Calculated properties

monoclinic GaIn3Ca2Te8 in Pm, no. 6, +3.6% (010) biaxial strain
functional: r2SCAN
strain energy: 15.97 meV/atom
mean in-plane stress (negative in compression): 1.905 GPa

tetragonal Cu2LuLaO2Se2 in P4mm, no. 99, uniaxially strained by -0.8% along [100]
functional: PBEsol
strain energy: 0.473 meV/atom
uniaxial normal stress (compression negative): -1.155 GPa

GeSi3 in P-4m2, +2.4% uniaxial strain along [100]
functional: PBEsol
strain energy: 5.404 meV/atom
uniaxial normal stress (compression negative): 3.462 GPa

VPd7 in I4/mmm, -1% uniaxial strain along [110]
functional: GFN1-xTB (tight binding)
strain energy: 0.365 meV/atom
uniaxial normal stress (compression negative): -1.037 GPa

InGa3P3Sb in R3m, +1% biaxial strain in the (0001) plane
functional: r2SCAN+SOC
strain energy: 2.252 meV/atom
mean in-plane stress (negative in compression): 1.497 GPa

tetragonal TaN in I41md, no. 109, +0.8% (001) biaxial strain
functional: SevenNet-l3i5 (machine-learned potential)
strain energy: 3.152 meV/atom
mean in-plane stress (negative in compression): 5.728 GPa

rhombohedral Zn3Mg2SSe4 in R3m, no. 160, +1.6% (10-10) biaxial strain
functional: PBEsol
strain energy: 3.586 meV/atom
mean in-plane stress (negative in compression): 1.538 GPa

rhombohedral graphite (C), uniaxially strained by +2% along [11-20]
functional: GFN1-xTB (tight binding)
strain energy: 11.05 meV/atom
uniaxial normal stress (compression negative): 20.50 GPa

orthorhombic Pd2CaAsP3 in Imm2, no. 44, +2.4% (001) biaxial strain, out-of-plane dimension fixed
functional: BEEF-vdW
strain energy: 13.12 meV/atom
mean in-plane stress (negative in compression): 4.037 GPa

rhombohedral Al5AsSb4 in R3m, no. 160, uniaxially strained by +3% along [1-100]
functional: r2SCAN
strain energy: 6.900 meV/atom
uniaxial normal stress (compression negative): 2.628 GPa

tetragonal Ga2Te3 in I41md, no. 109, -1.5% (001) biaxial strain
functional: rev-vdW-DF2
strain energy: 3.273 meV/atom
mean in-plane stress (negative in compression): -0.946 GPa

SnGe3 in R-3m, +2% uniaxial strain along [11-20]
functional: GFN1-xTB (tight binding)
strain energy: 2.151 meV/atom
uniaxial normal stress (compression negative): 1.223 GPa